DFT results

DFT (r2SCAN) run on Al interstitial in a-HfO₂, q = +3, mean over supercells (remark: a learned potential made the glass) finished: Bader net charge qB of Al at the top of the migration barrier = 2.56 e, total magnetisation at the diffusion saddle point = 0 Bohr magnetons, nearest-neighbor distance of Al at the transition state of migration = 1.75 Å, E_strain of the glass (transition state of migration) = 7.00 eV
r²SCAN on r²SCAN+rVV10 geometries run on fluorinated α-Al2O3(0001), with 5.1 terminal F and 5.1 bridging F per nm², surface Al atom (bonded to 5 O and F; 3.2 Å below the surface's top heavy atom; one of 14 alike) finished: Bader atomic charge q(Al) in the electronic ground state = 2.51 e, final-state Bader charge of Al, including the core-hole charge = 3.00 e, spread of the Al 2p3/2 initial-state shifts across like atoms (highest minus lowest) = 0.33 eV
r²SCAN on r²SCAN+rVV10 geometries run on bare NiAl(110), surface Al atom (bonded to 6 Ni and 4 Al, and to Cl of the adsorbate; level with the adsorbate-free surface's top heavy atom) beside reacted SiMeCl3 (split into CH3Cl2Si (on Ni) and Cl (on Al and Ni)), coverage 1.08 per nm² (remark: other products may be lower) finished: Bader atomic charge q(Al) in the electronic ground state = 1.78 e, final-state Bader charge of Al, including the core-hole charge = 0.32 e
DFT (r2SCAN) run on 2H-aluminum nitride, Al_N defect, defect charge of +2 (remark: leaves out electrons in basins with no nucleus) finished: net Bader charge of one aluminum atom located 0.5 Å from the centre of the defect = 0.38 e, net Bader charge of one aluminum atom located 2.2 Å from the centre of the defect = 2.24 e, q_Bader(Al) for one atom 2.3 Å from the defect center (lower of 2 distinct values at this distance) = 2.20 e, Bader charge on a single Al atom at 2.3 Å from the defect centre, the higher of 2 distinct values there = 2.26 e, q_Bader(N) for one atom 2.5 Å from the defect center (lower of 2 distinct values at this distance) = -2.48 e, Bader charge on a single N atom at 2.5 Å from the defect centre, the higher of 2 distinct values there = -2.41 e
DFT (r2SCAN) run on alpha-quartz SiO2 (P3221), Al on Si's site next to Ge on Si's site, charge -1, atom: Al with 4 O at 1.73 to 1.74 Å, part of the defect finished: ground-state q_Bader(Al) = 2.50 e
DFT (r2SCAN) run on ruthenium (P6₃/mmc), Al_Ru defect, supercell with 96 lattice sites finished: QTAIM atomic charge q(Al) = 2.00 e, minimum Al-Ru distance = 2.67 Å, distance of the aluminum atom from its nominal lattice position = 0.00 Å, CN(Al) = 12, V_rel = 0.6 Å³, algebraically smallest principal value of the double-force tensor = 0.2 eV
r²SCAN on r²SCAN+rVV10 geometries run on clean RuAl(110), surface Al atom (bonded to 6 Ru and 3 Al, and to F of the adsorbate; level with the adsorbate-free surface's top heavy atom) beside reacted HF (split into F (on Al and Ru) and H (on Ru)), 1.00 nm⁻² coverage (remark: other products may be lower) finished: Bader atomic charge q(Al) in the electronic ground state = 2.10 e, final-state Bader charge of Al, including the core-hole charge = 0.98 e
r²SCAN on r²SCAN+rVV10 geometries run on bare a-InGaZnO₄ surface, Al atom (in C4H10Al; bonded to 2 C, and to 2 O of the surface) of reacted AlEt3 (split into C4H10Al (on O) and C2H5 (on Ga)), 0.86 nm⁻² coverage (remark: one small patch, and a learned potential made the glass; other products may be lower) finished: Bader atomic charge q(Al) in the electronic ground state = 2.35 e, final-state Bader charge of Al, including the core-hole charge = 2.55 e, change in adsorbate Bader electron population from the ground state to the core-hole state (overestimates electron transfer) = 0.26
DFT (r2SCAN) run on zirconium nitride (Fm3̄m), Alᵢ defect finished: QTAIM atomic charge q(Al) = 2.41 e, atomic magnetic moment of aluminum = 0.0 Bohr magnetons, V_rel = 17.0 Å³, minimum Al-N distance = 1.86 Å, minimum Al-Zr distance = 2.40 Å
DFT (r2SCAN) run on Al interstitial in a-TeO₂, charge state +3, averaged over the lowest-energy site in each cell (remark: a learned potential made the glass) finished: electrons lost by Al according to Bader charge analysis = 2.58 e, total magnetic moment = 0 Bohr magnetons
r²SCAN on r²SCAN+rVV10 geometries run on β-Si₃N₄ (0001) with surface densities of 6.0 nm⁻² for NH₂ and 6.0 nm⁻² for NH, Al atom (bonded to H and 2 C, and to N of the surface) of intact adsorbed AlHMe2, 0.67 nm⁻² coverage finished: Bader atomic charge q(Al) in the electronic ground state = 2.29 e, final-state Bader charge of Al, including the core-hole charge = 2.34 e, change in adsorbate Bader electron population from the ground state to the core-hole state (overestimates electron transfer) = 0.20
DFT (r2SCAN) run on Al interstitial in a-ZnSnO₃, charge state +3, averaged over the lowest-energy site in each cell (remark: a learned potential made the glass) finished: electrons lost by Al according to Bader charge analysis = 2.58 e, total magnetic moment = 0 Bohr magnetons